LiNaTeO4 in I-4, +2.4% uniaxial strain along [110], other dimensions held by PET-OMAD-S (machine-learned potential) -> energy relative to the unstrained structure 1.455 meV per atom, longitudinal stress in uniaxial tension (+) or compression (−) 1.100 GPa
SC16 GaAs, +2% uniaxial strain along [001] by DFT (PBEsol) -> energy relative to the unstrained structure 2.624 meV per atom, longitudinal stress in uniaxial tension (+) or compression (−) 2.072 GPa
GaZnAsS in R3m, +0.75% biaxial strain in the (0001) plane by DFT (PBEsol) -> energy relative to the unstrained structure 0.805 meV per atom, mean in-plane stress (negative in compression) 1.167 GPa
ScCsS2 in P63/mmc, -3% uniaxial strain along [1-100] by DFT (PBEsol) -> energy relative to the unstrained structure 5.424 meV per atom, longitudinal stress in uniaxial tension (+) or compression (−) -2.264 GPa